1. w-Al₀.₇₅Sc₀.₂₅N with 6.25% O on the anion sublattice and 2.08% compensating vacancies on the cation sublattice, stress-free, one quasi-random Al35Sc12N45O3 cell, single domain: HSE06 (remark: not checked against measurements) e33 piezoelectric coefficient 2.04 C m⁻², e31 piezoelectric coefficient -0.65 C m⁻², e15 piezoelectric coefficient -0.26 C m⁻², clamped-film piezoelectric coefficient e31,f -1.64 C m⁻²
2. wurtzite Al₀.₇₅Sc₀.₂₅N alloyed with In at 16.7% of the cation sites, stress-free, one quasi-random Al28Sc12In8N48 cell, single domain: HSE06 (remark: not checked against measurements) e33 piezoelectric coefficient 1.92 C m⁻², e31 piezoelectric coefficient -0.65 C m⁻², e15 piezoelectric coefficient -0.30 C m⁻², clamped-film piezoelectric coefficient e31,f -1.61 C m⁻²
3. polar orthorhombic (Pca2_1) HfO₂, Si on 6.25% of cation sites, uncompensated O vacancies on 1.56% of O sites, stress-free, one quasi-random Hf30Si2O63 cell, single domain, axis 1 the long one and 3 along the polarization as counted from fluorite: HSE06 (remark: not checked against measurements) e33 piezoelectric coefficient -1.85 C m⁻², e31 piezoelectric coefficient -2.36 C m⁻², e32 piezoelectric coefficient -1.29 C m⁻², e15 piezoelectric coefficient -0.57 C m⁻², e24 piezoelectric coefficient 0.63 C m⁻²
4. wurtzite AlN with Sc on 27.1% of the cation sites, stress-free, one quasi-random Al35Sc13N48 cell, single domain: r2SCAN+rVV10 e33 piezoelectric coefficient 2.24 C m⁻², e31 piezoelectric coefficient -0.72 C m⁻², e15 piezoelectric coefficient -0.26 C m⁻², clamped-film piezoelectric coefficient e31,f -1.94 C m⁻²